{"compound": "Sr2RuNbO6", "space_group": "I4/m", "system": "neutral O vacancy (6-fold site), 30-atom cell", "method": "DFT-PBEsol", "average outward displacement of the defect's nearest neighbors [angstrom]": -0.085, "max. displacement of host atoms [angstrom]": 0.200}
{"compound": "ordered Cd0.8Zn0.2Te", "space_group": "Cm", "system": "neutral vacant tellurium site (site 2 of 5), 30-atom cell", "method": "DFT-r2SCAN", "average outward displacement of the defect's nearest neighbors [angstrom]": -0.419, "max. displacement of host atoms [angstrom]": 0.823}
{"compound": "ordered Zr0.5Hf0.5O2", "space_group": "I-4m2", "system": "neutral vacant hafnium site, 30-atom cell", "method": "DFT-PBEsol", "average outward displacement of the defect's nearest neighbors [angstrom]": 0.197, "max. displacement of host atoms [angstrom]": 0.228}
{"compound": "WMo3S4Se4", "space_group": "Pm", "system": "neutral vacant selenium site (site 4 of 4), 24-atom cell", "method": "PBE+D3(BJ)", "average outward displacement of the defect's nearest neighbors [angstrom]": -0.053, "max. displacement of host atoms [angstrom]": 0.067}
{"compound": "Hf4ZrCN4", "space_group": "Cm", "system": "neutral vacant hafnium site (site 2 of 4), 30-atom cell", "method": "DFT-PBEsol", "average outward displacement of the defect's nearest neighbors [angstrom]": 0.097, "max. displacement of host atoms [angstrom]": 0.118}
{"compound": "ordered Si0.5Ge0.25Sn0.25", "space_group": "R3m", "system": "neutral tin-on-germanium antisite, 52-atom cell", "method": "DFT-PBE", "average outward displacement of the defect's nearest neighbors [angstrom]": 0.140, "max. displacement of host atoms [angstrom]": 0.142}
{"compound": "ordered Sb2Se0.5Te2.5", "space_group": "P1", "system": "neutral vacant antimony site (site 2 of 4), 30-atom cell", "method": "DFT-PBE", "average outward displacement of the defect's nearest neighbors [angstrom]": 0.086, "max. displacement of host atoms [angstrom]": 0.268}
{"compound": "ordered In0.5Al0.5P", "space_group": "P3m1", "system": "neutral aluminum-on-phosphorus antisite (next to 4 Al), 32-atom cell", "method": "DFT-PBE", "average outward displacement of the defect's nearest neighbors [angstrom]": 0.157, "max. displacement of host atoms [angstrom]": 0.164}
{"compound": "TaNb5N6", "space_group": "Pmm2", "system": "neutral vacant niobium site (site 1 of 3), 24-atom cell", "method": "DFT-PBE", "average outward displacement of the defect's nearest neighbors [angstrom]": 0.088, "max. displacement of host atoms [angstrom]": 0.117}
{"compound": "Zn3SSeTe", "space_group": "P3m1", "system": "neutral zinc-on-tellurium antisite, 24-atom cell", "method": "DFT-PBEsol", "average outward displacement of the defect's nearest neighbors [angstrom]": -0.062, "max. displacement of host atoms [angstrom]": 0.099}
{"compound": "TaNbCN", "space_group": "R3m", "system": "neutral Ta-on-Nb antisite, 28-atom cell", "method": "DFT-r2SCAN", "average outward displacement of the defect's nearest neighbors [angstrom]": -0.024, "max. displacement of host atoms [angstrom]": 0.027}
{"compound": "ZrTaC2", "space_group": "R-3m", "system": "neutral Ta vacancy, 28-atom cell", "method": "DFT-PBEsol", "average outward displacement of the defect's nearest neighbors [angstrom]": 0.105, "max. displacement of host atoms [angstrom]": 0.113}
{"compound": "In4GaAlSb6", "space_group": "Pm", "system": "neutral Sb vacancy (next to 1 Al, 1 Ga and 2 In), 24-atom cell", "method": "DFT-r2SCAN", "average outward displacement of the defect's nearest neighbors [angstrom]": -0.092, "max. displacement of host atoms [angstrom]": 0.655}
{"compound": "4H-silver", "system": "neutral monovacancy (site 2 of 2), 36-atom cell", "method": "DFT-PBEsol", "average outward displacement of the defect's nearest neighbors [angstrom]": -0.027, "max. displacement of host atoms [angstrom]": 0.028}
{"compound": "ScBAs2", "space_group": "Cm", "system": "neutral vacant arsenic site (site 3 of 6), 36-atom cell", "method": "DFT-PBE", "average outward displacement of the defect's nearest neighbors [angstrom]": 0.637, "max. displacement of host atoms [angstrom]": 1.536}
{"compound": "HfCoNiSi2", "space_group": "I-4m2", "system": "neutral nickel-on-cobalt antisite, 25-atom cell", "method": "DFT-PBE", "average outward displacement of the defect's nearest neighbors [angstrom]": 0.013, "max. displacement of host atoms [angstrom]": 0.014}
{"compound": "BST50", "space_group": "P4mm", "system": "neutral vacant oxygen site (site 4 of 4), 30-atom cell", "method": "DFT-PBEsol", "average outward displacement of the defect's nearest neighbors [angstrom]": 0.100, "max. displacement of host atoms [angstrom]": 0.175}
{"compound": "B2 TiRu", "space_group": "Pm-3m", "system": "neutral Ti vacancy, 32-atom cell", "method": "DFT-r2SCAN", "average outward displacement of the defect's nearest neighbors [angstrom]": 0.028, "max. displacement of host atoms [angstrom]": 0.084}
{"compound": "ordered HfS0.5Se1.5", "space_group": "P3m1", "system": "neutral sulfur-on-hafnium antisite (next to 6 Se), 24-atom cell", "method": "PBE+D3(BJ)", "average outward displacement of the defect's nearest neighbors [angstrom]": -0.105, "max. displacement of host atoms [angstrom]": 0.111}
{"compound": "Cd2PI", "space_group": "P3m1", "system": "neutral vacant phosphorus site, 36-atom cell", "method": "DFT-PBEsol", "average outward displacement of the defect's nearest neighbors [angstrom]": -0.367, "max. displacement of host atoms [angstrom]": 2.501}
{"compound": "ZrTi2SnTe8", "space_group": "P2/m", "system": "neutral Te vacancy (next to 2 Ti and 1 Zr), 24-atom cell", "method": "PBE+D3(BJ)", "average outward displacement of the defect's nearest neighbors [angstrom]": 0.415, "max. displacement of host atoms [angstrom]": 0.448}
{"compound": "ordered Hf0.25Ti0.75O2", "space_group": "Pm", "system": "neutral vacant oxygen site (site 6 of 8), 24-atom cell", "method": "DFT-PBEsol", "average outward displacement of the defect's nearest neighbors [angstrom]": -0.133, "max. displacement of host atoms [angstrom]": 0.398}
{"compound": "scandium aluminate", "space_group": "R3c", "system": "neutral vacant aluminum site, 40-atom cell", "method": "DFT-PBEsol", "average outward displacement of the defect's nearest neighbors [angstrom]": 0.162, "max. displacement of host atoms [angstrom]": 0.285}
{"compound": "BaSrRu2O6", "space_group": "Imm2", "system": "neutral vacant oxygen site (site 1 of 3), 30-atom cell", "method": "DFT-PBE", "average outward displacement of the defect's nearest neighbors [angstrom]": -0.023, "max. displacement of host atoms [angstrom]": 0.390}
{"compound": "TaNbW2Se8", "space_group": "Pmm2", "system": "neutral niobium-on-tungsten antisite (site 2 of 2), 24-atom cell", "method": "rev-vdW-DF2", "average outward displacement of the defect's nearest neighbors [angstrom]": 0.030, "max. displacement of host atoms [angstrom]": 0.030}
{"compound": "tr6-calcium digermanide", "system": "neutral vacant calcium site, 24-atom cell", "method": "DFT-r2SCAN", "average outward displacement of the defect's nearest neighbors [angstrom]": -0.023, "max. displacement of host atoms [angstrom]": 0.086}
{"compound": "GeSi5N8", "space_group": "Pm", "system": "neutral N vacancy (site 2 of 8), 28-atom cell", "method": "DFT-PBE", "average outward displacement of the defect's nearest neighbors [angstrom]": -0.094, "max. displacement of host atoms [angstrom]": 0.436}
{"compound": "Hf3ZrMoWN6", "space_group": "R3", "system": "neutral Mo vacancy, 48-atom cell", "method": "DFT-r2SCAN", "average outward displacement of the defect's nearest neighbors [angstrom]": 0.102}
{"compound": "In2GaAl3P6", "space_group": "Cm", "system": "neutral Al vacancy (site 2 of 2), 36-atom cell", "method": "DFT-PBE", "average outward displacement of the defect's nearest neighbors [angstrom]": -0.022, "max. displacement of host atoms [angstrom]": 0.303}
{"compound": "SrSc2HfGe2", "space_group": "I4mm", "system": "neutral scandium-on-strontium antisite, 30-atom cell", "method": "DFT-PBE", "average outward displacement of the defect's nearest neighbors [angstrom]": -0.221, "max. displacement of host atoms [angstrom]": 0.295}
{"compound": "In2Ga3AlN6", "space_group": "P3m1", "system": "neutral vacant nitrogen site (site 1 of 6), 36-atom cell", "method": "DFT-PBE", "average outward displacement of the defect's nearest neighbors [angstrom]": -0.067, "max. displacement of host atoms [angstrom]": 0.192}
{"compound": "Li2Fe2CS", "space_group": "P4mm", "system": "neutral vacant iron site, 24-atom cell", "method": "DFT-PBEsol", "average outward displacement of the defect's nearest neighbors [angstrom]": 0.042, "max. displacement of host atoms [angstrom]": 0.448}